## fluorinated m-HfO2(-111) with 18.3 F/nm², reaction Hf* + CO(g) → Hf(CO)* at a top Hf atom (originally bonded to already come out onto the surface, 6.3 Å from its site, and has 6 F), reconstructed surface, 1.31 nm² cell
ωB97M-V//r2SCAN+rVV10 results
remark: not checked against measurements; a state may be metastable; the surface has many rebuilt forms, and lower ones may exist; the surface is metastable, as it has a lower form
ligand-uptake reaction energy: -0.24 eV

## fluorinated α-Al2O3(0001), with 10.2 F per nm², reaction Al* + F* + Sn(acac)2(g) → Al(acac)* + SnF(acac)(g) at a top Al atom (originally bonded to 3 F and 3 O), in a rebuilt form of the surface, 1.37 nm² cell
RPBE//r2SCAN+rVV10 results
remark: not checked against measurements; the starting site has a lower form; the surface has many rebuilt forms, and lower ones may exist
ligand-uptake reaction energy: -1.16 eV

## α-AlF3(01-12) with one extra AlF3 formula unit, reaction AlBr2* + F* + HBr(g) → AlBr3* + HF(g) at the added Al atom (originally bonded to 5 F), periodic surface cell, 1.92 nm² in area
rev-vdW-DF2//r2SCAN+rVV10 results
remark: not checked against measurements; a state may be metastable
ligand-uptake reaction energy: 0.49 eV

## β-ZrF4(-111), reaction ZrCl2* + F* + SiCl4(g) → ZrCl3* + SiFCl3(g) at a top Zr atom (originally bonded to 6 F), 1.80 nm² cell
r2SCAN+rVV10 results
remark: not checked against measurements; a state may be metastable
ligand-uptake reaction energy: -0.06 eV

## amorphous HfF4 (a-HfF4), reaction Hf(HCOO)2* + F* + HCOOH(g) → Hf(HCOO)3* + HF(g) at a top Hf atom (originally bonded to 6 F), periodic surface cell, 1.39 nm² in area
HSE06-D3(BJ)//r2SCAN+rVV10 results
remark: not checked against measurements; one site of one small amorphous model
ligand-uptake reaction energy: -0.15 eV

## amorphous AlOF (a-AlOF), reaction Al(NH3)* + NH3(g) → Al(NH3)2* at a top Al atom (originally bonded to 4 F and 2 O), reconstructed surface, 1.39 nm² cell
ωB97M-V//r2SCAN+rVV10 results
remark: not checked against measurements; a state may be metastable; one site of one small amorphous model
ligand-uptake reaction energy: -0.23 eV

## fluorinated m-ZrO2(-111) with 18.0 F/nm², reaction ZrI* + F* + HI(g) → ZrI2* + HF(g) at a top Zr atom (originally bonded to already come out onto the surface, 6.4 Å from its site, and has 6 F), reconstructed surface, 1.33 nm² cell
ωB97M-V//r2SCAN+rVV10 results
remark: not checked against measurements; a state may be metastable; the surface has many rebuilt forms, and lower ones may exist; the surface is metastable, as it has a lower form
ligand-uptake reaction energy: 0.41 eV